DFT results

GLLB-SC run on trigonal HfTeSe (P3m1) finished: calculated minimum direct gap minus fundamental gap from GLLB-SC = 0.94 eV
GLLB-SC run on tetragonal Pb2SnO4 (P42/mbc) finished: calculated minimum direct gap minus fundamental gap from GLLB-SC = 0.05 eV
GLLB-SC run on tetragonal Rb3Nb(O2)4 (I-42m) finished: calculated minimum direct gap minus fundamental gap from GLLB-SC = 0.12 eV
GLLB-SC run on BaB2Se6 (Cmce) finished: calculated minimum direct gap minus fundamental gap from GLLB-SC = 0.02 eV
GLLB-SC run on rhombohedral Sr3Sc4O9 (R3) finished: calculated minimum direct gap minus fundamental gap from GLLB-SC = 0.01 eV
GLLB-SC run on cubic Zn2Ge3O8 (P4332) finished: calculated minimum direct gap minus fundamental gap from GLLB-SC = 0.06 eV
GLLB-SC run on triclinic As16S17 (P1) finished: calculated minimum direct gap minus fundamental gap from GLLB-SC = 0.00 eV
GLLB-SC run on tetragonal Ag2GaAlS4 (I-4) finished: calculated minimum direct gap minus fundamental gap from GLLB-SC = 0.00 eV